Compound  Space group  System  Method  Remark  Lowest optical phonon frequency at Γ (imaginary shown as negative) [cm^-1]
CuSeO<sub>3</sub>  P-1  at 4 gigapascals  CHGNet 0.3.0+D3(BJ) (machine-learned potential)  not the ground state  76.03